Calculated properties

According to r2SCAN+rVV10, Y substituting for Hf at the 180° domain wall on (010) in ferroelectric orthorhombic (Pca2_1) Hf0.5Zr0.5O2 (with the tetragonal pattern kept and the polar layers in register, cations ordered in planes that alternate along c, at -1% biaxial strain across the polar axis, charge -1, defect at (0, 0, 0) of the non-polar parent's cell, one defect per 53 Å² of wall) has a minimum bond length at Y in the minimum-energy configuration at the domain wall of 2.19 Å, a Bader partial charge of the yttrium atom at its most favorable site at the domain wall of 2.25 e, a distance from Y to its nearest bonded neighbor in the preferred domain of 2.15 Å and a q_Bader(Y) in the preferred domain of 2.24 e.